O vacancy with 2 N in place of 2 O beside it near the interface of orthorhombic HfO2(100) on amorphous SiO2, located 0.3 Å inside the orthorhombic HfO2 layer from interface 1 by HISS (remark: one site in one model; the defect moves or rebonds away from this site; includes a wider rearrangement of the stack; not checked against measurements) -> passivation reaction energy (negative if exothermic) exchanging atoms with N2 molecules and O2 molecules (Fermi level at mid-gap of orthorhombic HfO2) 5.89 eV